With r2SCAN+rVV10, we obtain for orthorhombic thallium gadolinium zinc sulfide TlGdZnS₃ (space group Cmcm) a conduction-band effective mass of 2.20 m_e.
With r2SCAN+U+rVV10, we obtain for monoclinic palladium chromium bromide PdCrBr₆ (space group C2/m) a conduction-band effective mass of 6.60 m_e.